Simulation summary

We ran r²SCAN ΔSCF on r²SCAN+rVV10 geometries on an F atom (bonded to C) of intact adsorbed CF on bare Ru(0001) (coverage 0.99 per nm²) (remark: not checked against measurements) and found that its core-level F 1s binding-energy shift (relative to F bonded to H in gaseous HF, after adding the adsorbate-free surface's work function) is -3.85 eV, its initial-state part of the F 1s shift (relative to F bonded to H in gaseous HF, after adding the adsorbate-free surface's work function) is 1.40 eV and its final-state (screening) part of the F 1s shift (relative to F bonded to H in gaseous HF, after adding the adsorbate-free surface's work function) is -5.25 eV.

We ran r²SCAN ΔSCF on r²SCAN+rVV10 geometries on an F atom (bonded to S; one of 4 alike) of intact adsorbed SF4 on bare Si(100) in the p(2×2) buckled-dimer reconstruction (coverage 0.85 per nm²) (remark: not checked against measurements; at best metastable, as a reacted form is lower) and found that its core-level F 1s binding-energy shift (relative to F bonded to S in gaseous SF4, 1.66 Å from its heavy neighbour) is -3.06 eV, its initial-state part of the F 1s shift (relative to F bonded to S in gaseous SF4, 1.66 Å from its heavy neighbour) is -0.31 eV and its final-state (screening) part of the F 1s shift (relative to F bonded to S in gaseous SF4, 1.66 Å from its heavy neighbour) is -2.75 eV.

We ran r²SCAN ΔSCF on r²SCAN+rVV10 geometries on an F atom (bonded to Al of the surface; 2.3 Å above the adsorbate-free surface's top heavy atom) of reacted WF6 (split into F4W (on Al and O) and 2 × F (on Al)) on pristine (0001) facet of α-phase Al$_2$O$_3$ (coverage 0.73 per nm²) (remark: not checked against measurements; other products may be lower) and found that its core-level F 1s binding-energy shift (relative to F bonded to W in gaseous WF6) is -4.02 eV, its initial-state part of the F 1s shift (relative to F bonded to W in gaseous WF6) is -4.07 eV and its final-state (screening) part of the F 1s shift (relative to F bonded to W in gaseous WF6) is 0.05 eV.

We ran PBEsol ΔSCF on r²SCAN+rVV10 geometries on an F atom (bonded to 2 Zr of the surface) of reacted XeF2 (split into Xe (on Zr) and 2 × F (on Zr)) on bare ($\bar{1}$11) surface of monoclinic ZrO$_2$ (coverage 0.75 per nm²) (remark: not checked against measurements; other products may be lower) and found that its core-level F 1s binding-energy shift (relative to F bonded to Xe in gaseous XeF2) is -1.57 eV.